First-principles data

Task: estimate the r²SCAN+rVV10 result for the reaction O-WF5* + BH3 → O-WHF4* + BH2F (ligand swap with a co-reactant; following O-H* + WF6 → O-WF5* + HF; the grafted W is bonded to one O of the surface) on hydroxylated α-cristobalite SiO2(101) with 4.9 single silanols per nm² (1.63 nm² surface cell).
Answer: zero-point correction to the activation barrier (from the adsorbed state) 0.00 eV, zero-point correction to the transition-state energy (relative to the separated reactants) 0.15 eV, zero-point correction to the adsorption energy before reaction 0.15 eV and zero-point correction to the reaction energy (from the separated reactants to the separated products) 0.07 eV

Q: What does r²SCAN+rVV10 give for the reaction SiH2Cl2(g) + H* → SiH2Cl* + HCl(g) (exchange with a surface group; the molecule's Cl atom bonds to the surface group's H atom, and the rest of the molecule stays on the surface) at a surface N adatom on N-adatom 2×2 surface of GaN(0001), covered with H (1.05 nm² surface cell) (remark: the saddle covers only a later part of the step; the saddle may be that of another motion)?
A: The zero-point correction to the activation barrier (from the start of the path) is -0.14 eV and the zero-point correction to the transition-state energy (relative to the separated reactants) is -0.09 eV.

Q: What does r²SCAN+rVV10 give for the reaction SiH2Br2(g) → SiH2Br* + Br* (dissociative adsorption) at neighbouring atoms of two dimers in one row (bare Si and bare Si) on H/Si(001)-(2×1), H-covered everywhere but the reaction site (2.36 nm² surface cell)?
A: The zero-point correction to the activation barrier (from the adsorbed state) is -0.01 eV, the zero-point correction to the transition-state energy (relative to the separated reactants) is -0.01 eV, the zero-point correction to the adsorption energy before reaction is 0.00 eV and the zero-point correction to the reaction energy (from the separated reactants to the product) is 0.02 eV.

Task: estimate the r²SCAN+rVV10 result for the reaction O-H* + Mn(EtCp)2 → O-Mn(EtCp)* + EtCpH (first ligand exchange) on hydroxylated monoclinic HfO2(-111) with 2.3 terminal and 2.3 bridging OH/nm² (1.31 nm² surface cell) (remark: crowded by its periodic images).
Answer: zero-point correction to the activation barrier (from the adsorbed state) -0.16 eV

Task: estimate the r²SCAN+rVV10 result for the etch step CCl4(g) → CCl3 (on 2 Al) + Cl (on 1 Al), where the CCl3 is held only through its Cl, with no bond from its C to the surface (CCl4 breaking its C-Cl bond) on clean AlN(10-10) surface (0.93 nm² surface cell).
Answer: zero-point correction to the activation barrier (from the adsorbed state) -0.02 eV, zero-point correction to the transition-state energy (relative to the separated reactants) -0.01 eV and zero-point correction to the adsorption energy before reaction 0.01 eV